Calculated properties

Within rev-vdW-DF2, O2 on unpassivated, bare Nb(110) (coverage 0.81 per nm², reacted: split into 2 × O (on Nb), 1 O-O bond opened) is found to have a shortest O-Nb bond length between adsorbate and surface of 2.03 Å.